compound	space group	case	method	result
Be1 N2 W1	P6_3mc	-	AFQMC on cohesion (with the RPA's size correction)	cohesive energy from auxiliary-field quantum Monte Carlo 6.41 eV atom⁻¹; fraction of the cohesive energy due to electron correlation 52 %
Bi1 In1 Nb1 Te5	P1	-	r²SCAN+rVV10	cell volume per atom 33.2 Å3/atom
beta-Lu2Si2O7	-	-	an optimally tuned hybrid (PBE-based)	tuned short-range exact-exchange mixing parameter 33.6 %; mean-square spread of the Wannier orbital chosen for optimal tuning 0.93 Å²
Cr2 Ga3 Si1	P4mm	-	r²SCAN	density 6.41 g cm⁻³; energy above the convex hull of competing phases 76 meV/atom; energy of cohesion 3.44 eV atom⁻¹; total DOS at the Fermi energy 0.30 per eV per atom
Al1 O6 Ta1 Ti1	P321	-	HSE	calculated Eg^dir 4.69 eV; bandgap calculated with spin–orbit coupling (SOC) 4.65 eV; density 6.47 g cm⁻³; energy above the convex hull of competing phases 17 meV/atom
Ba3 Hf1 O5	C2/m	-	r²SCAN	density 6.28 g cm⁻³; energy above the convex hull of competing phases 176 meV/atom; energy of cohesion 6.06 eV atom⁻¹
Ag2 F11 Ta1 Xe1	C2/c	-	HSE06+D3	calculated Eg^dir 2.09 eV; density 4.99 g cm⁻³
Cs2 Ge1 Te4 Tl1	C2	-	r²SCAN	density 5.27 g cm⁻³; energy above the convex hull of competing phases 31 meV/atom; energy of cohesion 2.72 eV atom⁻¹
Ge1 Pd1 S3	Pbam	-	rev-vdW-DF2	formation energy -0.37 eV atom⁻¹
Ca1 Mg3 Nb5	I4mm	-	r²SCAN	formation energy 0.09 eV atom⁻¹
Te3 Ti1	P2_1/m	spin-unpolarized	r²SCAN+rVV10	formation energy -0.58 eV atom⁻¹
C1 Fe2 Ge2 Sc2	C2/m	-	r²SCAN	formation energy -0.53 eV atom⁻¹
Bi1 La1 Ti1	P4/nmm	-	r²SCAN	density 7.89 g cm⁻³; energy above the convex hull of competing phases 259 meV/atom; energy of cohesion 4.25 eV atom⁻¹; total DOS at the Fermi energy 0.65 per eV per atom
C6 Mo1 Ti5	C2/m	-	r²SCAN	K0 281 GPa
Ga2 Ge3 N4	P2_1	-	r²SCAN	calculated Eg^dir 1.99 eV
Cu5 Si3	P2_1/m	-	r²SCAN	formation energy -0.02 eV atom⁻¹